formula & symmetry & case & theory & remark & result \\
\hline
Sc6Ni2N & P21/c & - & r2SCAN & - & net moment 0.00 μB per atom \\
Al2S5Zn2 & P21, monoclinic & temperature: 300, bands: hse06, carriers: electrons, doping: 19 & phonons at Γ and the response to a field (r²SCAN) & - & static permittivity, as AMSET was given it 7.6; polar phonon's effective energy 43 meV \\
Fe3O4 & Cmcm & - & HSE06, on the structure from r²SCAN+U & - & electronic permittivity 7.10 \\
Br4FeMg & P-1, triclinic & temperature: 300 & r²SCAN+U+rVV10 & without scattering by spins & lattice thermal conductivity in its best direction at 300 K by the Boltzmann equation in r2SCAN+U 3.92 W/(m K); mean lattice thermal conductivity with one isotope of each element at 300 K by the Boltzmann equation in r2SCAN+U 2.69 W/(m K); lattice thermal conductivity along a at 300 K by the Boltzmann equation in r2SCAN+U 3.81 W/(m K); lattice thermal conductivity along b at 300 K by the Boltzmann equation in r2SCAN+U 0.67 W/(m K); lattice thermal conductivity along c at 300 K by the Boltzmann equation in r2SCAN+U 3.54 W/(m K) \\
CaCoLa2O6 & R-3, rhombohedral & - & Boltzmann equation in the hybrid HSE06 & without scattering by spins & ratio of the best direction's lattice thermal conductivity to the worst's at 300 K by the Boltzmann equation in HSE06 1.11; lattice thermal conductivity in its worst direction at 300 K by the Boltzmann equation in HSE06 2.14 W/(m K); mean lattice thermal conductivity in HSE06 at 300 K 2.27 W/(m K) \\
Ca2O4Zr & Pbam, orthorhombic & - & a photodiode's simulation (drift-diffusion, with HSE06's gap and AMSET on r²SCAN's bands) & for evenly absorbed light, since the calculation absorbs none & photodiode bandwidth 1.52 GHz; saturation current density 984.3 A/cm² \\
Ba2Mn2OSb2 & P63/mmc, hexagonal & - & Meep, on r²SCAN+rVV10 with the gap of HSE06 & - & wire-grid extinction ratio at 365 nm 23.4 dB; wire-grid transmittance at 365 nm 67 % \\
FO7RuTa2 & Cmmm, orthorhombic & - & r2SCAN & - & net moment 0.00 μB per atom \\
ordered FeGe0.5Si0.5(102) surface & P4/mmm, tetragonal & spin polarization neglected & r2SCAN & - & surface energy 1.42 J/m² \\
Ir7Si6Y4 & Im-3m, cubic & - & r2SCAN & - & volume 16.6 Å³ per atom \\
Ag7Cs3 & Cmmm, orthorhombic & - & r2SCAN & - & volume 30.3 Å³ per atom \\
Cs4O(100) surface & I41/amd, tetragonal & - & r²SCAN+rVV10 & - & surface energy 0.07 J/m² \\
Ge4Mn4Zr3 & Immm, orthorhombic & - & r2SCAN & - & largest atomic moment 3.29 μB; magnetisation 0.00 T; size of the spin polarisation at Fermi level 0.00 %; lead of parallel spins over the best other order -79 meV per magnetic atom \\
Mg2Ga & P-62c & - & r2SCAN & - & net moment 0.00 μB per atom \\
GeS3Sc4 & I4/mmm, tetragonal & - & r²SCAN, from the optical spectrum & - & plasma energy of the free electrons 4.58 eV \\
Al2Pt5Y & I4/mmm, tetragonal & - & r2SCAN & - & mean ε2 of the transitions between bands from 800 to 2500 nm 25.3; mean absorption of a small sphere in water from 700 to 1350 nm 4.6 μm² per μm³; mean absorption of a small sphere in water from 400 to 700 nm 11.2 μm² per μm³ \\
La2InGe2 & P4/mbm & (210) surface & r²SCAN+rVV10 & - & work function 3.70 eV \\
Ba4P4Si & P-43n, cubic & - & r²SCAN+rVV10 & - & shear modulus 23 GPa; Young's modulus 59 GPa \\
NaNbN2 & R-3m & - & HSE06 & - & theoretical least direct gap 2.22 eV \\
Sc7Si2Te2 & Imm2 & (010) surface & r2SCAN & - & surface energy 0.79 J/m² \\
F4MoTl & C2/c, monoclinic & - & r²SCAN+U & - & density 6.33 g/cm³; energy above competing phases -13 meV/atom \\
PtZnGe & F-43m & - & r2SCAN & - & net moment 0.00 μB per atom \\
N4WZn3 & Pmn21, orthorhombic & - & G₀W₀@r²SCAN, with spin-orbit coupling where it matters, at 300 K & - & density-of-states mass of the holes by G0W0 1.32 mₑ \\
Ag3Mg2O6Sb & R-3c, rhombohedral & - & r2SCAN & - & shear modulus 41 GPa; Young's modulus 112 GPa \\